Simulation summary

We ran HSE06 hybrid DFT on paired Nb_Mo and C_S substitutionals at adjacent sites in free-standing monolayer 2H-MoS2 (remark: such sites, shapes and spins missed their lab check) and found that its nearest-neighbor distance of the C atom (to Mo) in the -2 charge state is 2.02 angstrom and its Bader partial charge on the C atom, cell charge -2 is -1.00 e.